Calculated properties

Q: What does DFT (r2SCAN) give for Ge on La's site next to N on O's site in hexagonal La2O3 in P-3m1 (charge 0, at a 4-fold site of O, C1 but nearly Cs symmetry)?
A: The nitrogen–germanium bond distance in the defect center is 1.794 Å and the net μ_spin is 0 μB.